A C dangling bond (backed by three Si) (charge 0; spin moment 1 μB; 0.9 Å into the 4H-SiC from the interface at the C face (000-1) of 4H-SiC; nearest its centre are C at 0.0 Å, Si at 1.8 Å and Si at 1.8 Å) in a stack of SiO2 on the polar planes of SiC (4H polytype, model 3) was studied in PBEsol on HSE06 geometries (remark: atoms' shifts narrowly missed their lab check; one small model of the interface), where its defect-induced initial-state C 1s CLS of a single atom at 0.0 Å from the centre of the defect equals 0.41 eV, its defect-induced ΔE_B(Si 2p) (initial state, averaged over 3 atoms 1.8 Å from the defect center) equals -0.05 eV, its defect-induced ΔE_B(C 1s) (initial state, averaged over 3 atoms 2.9 Å from the defect center) equals 0.05 eV, its defect-induced ΔE_B(C 1s) (initial state, averaged over 5 atoms 3.1 Å from the defect center) equals 0.00 eV, its defect-induced initial-state C 1s CLS of a single atom at 3.2 Å from the centre of the defect equals 0.02 eV and its defect-induced initial-state Si 2p CLS of a single atom at 3.4 Å from the centre of the defect equals 0.01 eV.